Simulation summary

1. SrPtGe in P2$_{1}$3: r²SCAN width of the hyperbolic range of photon energy 0.00 eV, chroma C* 4, lightness L* 74, redness a* 4, yellowness b* -2, least plasma energy over polarisations 2.73 eV
2. Sc2NiGe in P21/m: GGA-PBEsol formation energy -0.74 eV per atom
3. tapiolite-(Mn) (MnTa$_{2}$O$_{6}$): Boltzmann equation in r²SCAN+U share of the lattice thermal conductivity that is tunnelling between modes at 300 K by the Boltzmann equation in r2SCAN+U 10.00 %, mean width of the phonons, as a share of their frequency, at 300 K by the Boltzmann equation in r2SCAN+U 3.10 %
4. Bi2TiO5 in Cmc21: r²SCAN density 7.31 g/cm³, energy above competing phases 14 meV/atom, cohesive energy 5.00 eV/atom
5. Mg$_{14}$AgIn in P4/mmm: r²SCAN, with independent particles film's extinction coefficient k at 365 nm 3.19, film's refractive index n at 365 nm 0.35
6. chalcopyrite MgSiAs2 in I-42d: Boltzmann equation in r²SCAN share of the lattice thermal conductivity that is tunnelling between modes at 300 K by the Boltzmann equation in r2SCAN 1.00 %, ratio of the best direction's lattice thermal conductivity to the worst's at 300 K by the Boltzmann equation in r2SCAN 1.02, lattice thermal conductivity in its worst direction at 300 K by the Boltzmann equation in r2SCAN 20.92 W/(m K), mean width of the phonons, as a share of their frequency, at 300 K by the Boltzmann equation in r2SCAN 0.50 %, mean lattice thermal conductivity in r2SCAN at 300 K 21.1 W/(m K)
7. Ti$_{3}$NiZn$_{2}$ in P4mm: r²SCAN formation energy -0.27 eV per atom
8. CaTi$_{2}$N$_{3}$ in Immm: r²SCAN formation energy -1.61 eV per atom
9. MgCdGe$_{2}$P$_{4}$ in I$\bar{4}$: strained cells' levels (r²SCAN, without spin-orbit coupling) electrons' deformation potential 1.9 eV
10. BeHgGe$_{2}$As$_{4}$ in I$\bar{4}$: r²SCAN computed band gap 0.44 eV
11. rock-salt BaTe in Fm-3m: a photodiode's simulation (drift-diffusion, with HSE06's gap and AMSET on r²SCAN's bands) photodiode bandwidth 1.66 GHz, bandwidth-efficiency product 1.66 GHz, saturation current density 112.5 A/cm², quantum efficiency at 248 nm 100 %
12. Ga$_{4}$SnO$_{8}$ in C2/m: Boltzmann equation in r²SCAN share of the lattice thermal conductivity that is tunnelling between modes at 300 K by the Boltzmann equation in r2SCAN 2.47 %, ratio of the best direction's lattice thermal conductivity to the worst's at 300 K by the Boltzmann equation in r2SCAN 2.34, lattice thermal conductivity in its worst direction at 300 K by the Boltzmann equation in r2SCAN 8.68 W/(m K), mean width of the phonons, as a share of their frequency, at 300 K by the Boltzmann equation in r2SCAN 1.34 %, mean lattice thermal conductivity in r2SCAN at 300 K 13.8 W/(m K)